Simulation summary

Compound  Symmetry  Case  Functional  Remark  Result
β-Si3N4  -  vacancy–Si defect pair (V_N–Si_N), charge -1, spin 1/2, on the N site with 3 Si at a mean 1.74 Å and the N site with 3 Si at a mean 1.74 Å, about C1 symmetry, nucleus: Si with 3 N at 1.74 to 1.78 Å and 1 Si at 2.21 Å, 4.73 Å from the atom with the most spin  HSE06  this charge is never the stable one  Voronoi spin population of the atom 0.107 electrons; atomic s spin population ρ_s (PAW sphere) 0.021 electrons; p contribution to the site's PAW-sphere spin magnetisation 0.039 electrons; d-projected spin magnetization within the atom's PAW sphere 0.003 electrons
diamond cubic Si  Fd-3m  Au on Si's site next to interstitial F, charge -1, spin 1/2, about Cs symmetry, nucleus: Si with 3 Si at 2.32 to 2.36 Å and 1 Au at 2.43 Å, with the most spin  HSE06  sensitive to the k-mesh  Voronoi spin population of the atom 0.270 electrons; atomic s spin population ρ_s (PAW sphere) 0.024 electrons; p contribution to the site's PAW-sphere spin magnetisation 0.104 electrons